Computed values

crystal; symmetry; system; functional; remark; surface energy referenced to the bulk and molecular H₂ [J/m2]
tin germanide (SnGe₂); I4̄m2; (100)-oriented surface, 8.4 Å slab, dangling bonds saturated with H; DFT-LDA; doubtful: it includes the strain energy of another functional's geometry; 0.349